{"compound": "YCuP", "space_group": "P-6m2, No. 187", "method": "r2SCAN", "N(E) within ~0.2 eV of E_F [states/eV per atom]": 0.425, "Fermi velocity averaged over the Fermi surface [10⁵ m/s]": 4.736}
{"compound": "Zr4PtGa", "space_group": "P4/mcc, No. 124", "system": "(101) face, slab thickness = 8.4 Å", "method": "PBEsol", "N(E) within ~0.2 eV of E_F [states/eV per atom]": 1.077}